| crystal | symmetry | system | method | remark | result |
|---|---|---|---|---|---|
| Pt3HfY2Si4 | P-4m2 | - | BLYP | - | density of states N(E) averaged over approximately EF ± 0.4 eV 0.350 states/eV per atom |
| In7Sr2Ge | P-4m2 | neutral native strontium interstitial, supercell size: 30 atoms | r²SCAN+SOC | - | density of states N(E) averaged over approximately EF ± 0.4 eV 0.369 states/eV per atom |
| RhSrF6 | R-3m | neutral native fluorine interstitial, supercell size: 24 atoms | r2SCAN | doubtful: the cells may differ in a second way, such as a distortion that only some of them made, so their differences needn't come from the stated change | density of states N(E) averaged over approximately EF ± 0.4 eV 0.181 states/eV per atom; spin polarisation of the electronic states near the Fermi level -73.19 % |
| InV4C2Sb | P-6m2 | zinc at the indium position, 1 out of 4 | N12 | - | density of states N(E) averaged over approximately EF ± 0.4 eV 0.818 states/eV per atom |
| PdPt4Ru | P4/mmm | - | LDA (VWN) | - | density of states N(E) averaged over approximately EF ± 0.4 eV 1.287 states/eV per atom |
| W4TaN5 | P-6m2 | neutral tantalum antisite on the tungsten site (site 2 of 2), supercell size: 40 atoms | r2SCAN | - | density of states N(E) averaged over approximately EF ± 0.4 eV 0.417 states/eV per atom |
| GaIn4MgO8 | R3m | - | PBEsol | - | density of states N(E) averaged over approximately EF ± 0.4 eV 0.087 states/eV per atom; ΔE_mix vs. F-43m MgGa5O8 and F-43m MgIn5O8 13.30 meV/atom |
| Al8Hf3Sc | P3m1 | - | r2SCAN | - | density of states N(E) averaged over approximately EF ± 0.4 eV 0.381 states/eV per atom |
| spinel VMg2O4 | - | platinum at the magnesium position, 1 out of 8 | r2SCAN | - | density of states N(E) averaged over approximately EF ± 0.4 eV 0.298 states/eV per atom; spin polarisation of the electronic states near the Fermi level 63.85 %; total spin moment per cell 4 μB; highest spin magnetic moment among all atomic sites 1.493 μB |
| FeTa3 | Pm-3n | - | LDA | - | density of states N(E) averaged over approximately EF ± 0.4 eV 0.779 states/eV per atom |
| Zr2YCa3N6 | C2/m | - | r²SCAN+D3(BJ) | - | density of states N(E) averaged over approximately EF ± 0.4 eV 0.569 states/eV per atom |
| AgPd2Se4 | I41/amd | gold at the silver position, 1 out of 4 | HSE06 | - | density of states N(E) averaged over approximately EF ± 0.4 eV 0.395 states/eV per atom |
| GaTi8C4 | C2/m | scandium at the titanium position (site 2 of 2), 1 out of 16 | r²SCAN-L | - | density of states N(E) averaged over approximately EF ± 0.4 eV 0.608 states/eV per atom |
| ordered Sr0.5Ca0.5Si2 | P-3m1 | sodium at the calcium position, 1 out of 4 | LAK | - | density of states N(E) averaged over approximately EF ± 0.4 eV 0.129 states/eV per atom |
| ZnHf2Si | P-1 | - | HSE06 | - | density of states N(E) averaged over approximately EF ± 0.4 eV 0.420 states/eV per atom |
| Ag2Cu2Al | P3m1 | neutral Ag vacancy (next to 6 Ag and 6 Cu), 40-atom cell | HSE06 | - | density of states N(E) averaged over approximately EF ± 0.4 eV 0.227 states/eV per atom |
| AgPd2W | P4/mmm | gold at the silver position, doped with 25% gold | rMGGAC | - | density of states N(E) averaged over approximately EF ± 0.4 eV 0.551 states/eV per atom |
| Ni12PdCoPt2 | Fmm2 | - | PBEsol | - | density of states N(E) averaged over approximately EF ± 0.4 eV 1.524 states/eV per atom; spin polarisation of the electronic states near the Fermi level -63.77 %; highest spin magnetic moment among all atomic sites 1.884 μB; ΔE_mix vs. Pmm2 PtCoNi6 and Pmm2 PtPdNi6 -3.153 meV/atom |
| Hf3ScN2 | P-3m1 | neutral oxygen interstitial defect, supercell size: 36 atoms | HSE06 | - | density of states N(E) averaged over approximately EF ± 0.4 eV 0.463 states/eV per atom |
| ordered Sn0.1875Ge0.0625Si0.75 | Cm | gallium at the tin position (next to 3 Si and 1 Sn), 1 out of 9 | HSE06 | doubtful: the average over energy may be far from the value at the Fermi level itself, and can even change the other way | density of states N(E) averaged over approximately EF ± 0.4 eV 0.035 states/eV per atom |
| In2Mg2Ca2Ba | R-3m | germanium at the indium position, 1 out of 8 | PBEsol | - | density of states N(E) averaged over approximately EF ± 0.4 eV 0.600 states/eV per atom |
| Ba3Mg4Zn4 | I-42m | - | r2SCAN | - | density of states N(E) averaged over approximately EF ± 0.4 eV 0.786 states/eV per atom |
| Hf3Zr3Ti2N8 | Cm | neutral Zr-on-Ti antisite (site 2 of 2), 48-atom cell | v2-sregTM | - | density of states N(E) averaged over approximately EF ± 0.4 eV 0.357 states/eV per atom |
| Al3Pd5 | Pbam | tin at the aluminum position (8-fold site), 1 out of 12 | PBEsol | - | density of states N(E) averaged over approximately EF ± 0.4 eV 0.348 states/eV per atom |
| RuI3 | P63/mcm | - | rVV10 | - | density of states N(E) averaged over approximately EF ± 0.4 eV 0.937 states/eV per atom |
| In2Al2N3P | P3m1 | neutral Al vacancy (site 1 of 2), 32-atom cell | r2SCAN | - | density of states N(E) averaged over approximately EF ± 0.4 eV 0.194 states/eV per atom |
| InMgSr3 | C2/c | tin at the indium position, 1 out of 6 | rMS-RPBEl | - | density of states N(E) averaged over approximately EF ± 0.4 eV 0.706 states/eV per atom |
| Cu2YbLiP2 | P-3m1 | neutral missing ytterbium atom, supercell size: 24 atoms | r2SCAN | doubtful | density of states N(E) averaged over approximately EF ± 0.4 eV 1.303 states/eV per atom |
| Ir2La3 | R-3 | strontium at the lanthanum position (10-fold site), doped with 5.56% strontium | MS0 | - | density of states N(E) averaged over approximately EF ± 0.4 eV 0.714 states/eV per atom |
| AlIn2N2P | Pm | arsenic at the phosphorus position (next to 4 In), 1 out of 4 | r²SCAN+SOC | - | density of states N(E) averaged over approximately EF ± 0.4 eV 0.056 states/eV per atom |
| Al2MoTi3 | P-3m1 | - | HISS | - | density of states N(E) averaged over approximately EF ± 0.4 eV 0.289 states/eV per atom |
| Ca2Pd2Si | Fdd2 | neutral Si-on-Pd antisite, 30-atom cell | MS1 | - | density of states N(E) averaged over approximately EF ± 0.4 eV 0.361 states/eV per atom |